* amorphous indium-gallium oxide (3:1 In:Ga), O atom (neighbours Ga at 1.86 Å (which has 4 O), Ga at 1.88 Å (4 O), In at 2.43 Å (6 O)), quenched sample no. 2, free of defects: LAK ΔSCF on r2SCAN geometries (remark: not checked against measurements; a learned potential made the glass) O 1s BE shift vs. mean O BE of the defect-free film 0.30 eV
* amorphous mixed oxide of indium, gallium and zinc in the atomic proportions 2:1:3, O atom (of a hydroxyl; neighbours Zn at 2.01 Å (which has 4 O), Ga at 2.19 Å (5 O), In at 2.21 Å (6 O); H at 0.980 Å; 0.98 Å from the defect) at interstitial H (charge +1; as a hydroxyl; nearest metals Zn at 2.3 Å, In at 2.3 Å, Zn at 2.4 Å, Ga at 2.7 Å and Zn at 3.0 Å): r2SCAN ΔSCF (remark: a learned potential made the glass; without the cell's charged background, about 0.2 eV higher per unit of positive charge) O 1s BE shift vs. mean O BE of the defect-free film 1.66 eV
* amorphous mixed oxide of indium, gallium and zinc in the atomic proportions 2:1:2, O atom (neighbours Zn at 1.97 Å (which has 4 O), In at 2.11 Å (6 O), In at 2.22 Å (5 O), In at 2.34 Å (6 O); 2.72 Å from the defect) at an O vacancy holding one H (charge +1; as H on metal; the missing O was bonded to 2 In and 2 Zn; nearest metals Zn at 1.8 Å, Zn at 1.9 Å, In at 2.2 Å, In at 2.6 Å and Ga at 3.4 Å): r2SCAN ΔSCF (remark: not checked against measurements; a learned potential made the glass; without the cell's charged background, about 0.2 eV higher per unit of positive charge) O 1s BE shift vs. mean O BE of the defect-free film 0.26 eV
* H-terminated Si(100)-(2×1) (one H per dimer atom), O atom (in H2O, which has no bond to the surface; bonded to 2 H; donating an H bond to O) of reacted H2O2 (split into O (on Si) and H2O (with no bond to the surface)), adsorbed at an areal density of 0.85/nm²: PBEsol ΔSCF on r2SCAN+rVV10 geometries (remark: not checked against measurements; other products may be lower) BE(O 1s) − BE(O 1s of O bonded to H and O in gaseous H<sub>2</sub>O<sub>2</sub>) -3.35 eV